Calculated properties

isolated neutral Ta–Tl diatomic system, zero of energy at infinitely separated atoms, lowest electronic state obtained; scalar-relativistic Hartree-Fock (remark: not checked against measurements); interaction energy (1 Å apart) 336.1 eV; interaction energy (1.1 Å apart) 215.1 eV